Q: What does MACE-MPA-0 (machine-learned potential) give for a neutral H_i center in monoclinic hafnium titanate [C2/m] (36-site supercell, all Δμ = 0 relative to the elemental phases)?
A: The defect formation enthalpy ΔHf is -0.26 eV.

Task: estimate the PBE+D3 result for the (110) facet of chalcopyrite MgSnAs2 (8.6-Å-thick slab).
Answer: ionisation energy 5.14 eV

Q: What does GGA-PBE give for the (11-20) surface of hexagonal diamond Si [P63/mmc] (9.6 Å film, hydrogen-capped)?
A: The theoretical smallest direct gap is 1.646 eV.
Experimentally, bulk Si (Fd-3m) has a smallest direct gap of 3.37 eV (0 K, at Gamma point).

Task: estimate the GGA-PBE result for a (100) thin film of NbWO4 (~11 Å thick ({110} of the parent tetragonal lattice), outermost O replaced by Se).
Answer: mean density of states in a window of roughly ±0.2 eV centred on EF 0.529 states/eV per atom

Task: estimate the GGA-PBEsol result for a neutral Mg vacancy (site 1 of 4) in Mg4Se3Te [Cm] (32-atom cell) (remark: doubtful: the moment doesn't fit the electron count, so bands are partly filled on this k-mesh).
Answer: net spin magnetization integrated over the cell 1.495 μB and largest single-site spin moment (m_max) 0.262 μB

Task: estimate the GGA-PBE result for AsPV2O8 [Amm2].
Answer: largest single-site spin moment (m_max) 1.806 μB and E_mix (ref. PVO4 and AsVO4, both Cmcm) 6.884 meV per atom

Task: estimate the GGA-PBEsol result for hexagonal CsYO2 [P63/mmc].
Answer: a 3.506 angstrom and cell length c 13.49 angstrom

Q: What does GGA-PBEsol give for the (110) facet of tetragonal TiRu2Al [P4/mmm] (10.7-Å-thick slab)?
A: The theoretical band gap Eg is 0.00 eV.